When Pt9CdIn2 [P-3m1] is calculated with PBEsol, the lowest optical phonon at the zone centre (negative if imaginary) is 64.00 cm⁻¹.
We ran r2SCAN on BaTiF6 [R-3m] (+2.4% uniaxial strain parallel to [11-20]) and found that its volume is 14.5 Å³/atom.
We ran PET-OMat-S (machine-learned potential) on Ti4ZnC2Sb [P-6m2] and found that its elastic constant C44 is 57.20 GPa, its Poisson's ratio (Hill average) is 0.266, its longitudinal speed of sound in a polycrystal is 5.949 km/s, its transverse speed of sound in a polycrystal is 3.358 km/s and its elastic Debye temperature is 455.6 K.
We ran PBEsol on Ti2WAl3 [P-3m1] and found that its bulk modulus is 143 GPa.
We ran PET-OMAD-S (machine-learned potential) on Ca4AsTe2Cl [I4/mmm] and found that its lowest optical phonon at the zone centre (negative if imaginary) is 30.14 cm⁻¹.
We ran PBEsol on Sn4AsSbBr2 [P2/m] and found that its shear modulus (Hill average) is 19.53 GPa, its Young's modulus (Hill average) is 50.68 GPa, its Poisson's ratio (Hill average) is 0.297, its longitudinal speed of sound in a polycrystal is 3.375 km/s, its transverse speed of sound in a polycrystal is 1.812 km/s and its elastic Debye temperature is 196.1 K.
When In5PSb4 [I-4] is calculated with PBEsol+D3(BJ), the formation energy is -0.01 eV/atom.
When In2AlGaSe6 [P1] is calculated with PBEsol (remark: doubtful), the static dielectric constant is 12.1.